First-principles data

RhLi(11-20) surface in P-6m2, 6.6 Å thick; DFT-PBEsol (remark: doubtful); average DOS within approximately ±0.2 eV of the Fermi level: 1.135 states/eV per atom
CoIrSi2 in P2_1; SevenNet-l3i5 (machine-learned potential); volume per atom: 12.3 Å3/atom